Compound; Symmetry; Theory; Remark; Result
defect complex in AlN formed by adding 1 C and removing 1 Al and 2 N (q = +1, structure 962850); -; r2SCAN meta-GGA; -; energy from the start -3.79 eV
HgBeO2; P42/mmc; r2SCAN+rVV10; -; energy of formation -1.5 eV/atom
Pt7AuO16; C2/m; HSE06 hybrid DFT; -; volume 11 Å³/atom
magnesium-doped GaP (dopant concentration 5×10¹⁶/cm³, strain +0.4%); -; VASP (PBEsol); the next with an even envelope; splitting to the next level 20.9 meV